According to DFT-r2SCAN, La4Zn5P [Pmmn] has a D<sub>calc</sub> of 6.01 g/cm3, an E<sub>compound</sub> − E<sub>competing</sub> phases of 38 meV atom⁻¹, a cohesion energy of 3.28 eV atom⁻¹ and a density of states at the Fermi level of 0.83 per eV per atom.